First-principles data

## CaAl<sub>2</sub>Te<sub>4</sub> (calcium aluminum telluride) in P4/nbm
HSE06 + spin-orbit coupling results
relaxation-time-normalized electrical conductivity of the undoped crystal at 900 K: 7.6e-05 ×10¹⁸ per Ω m s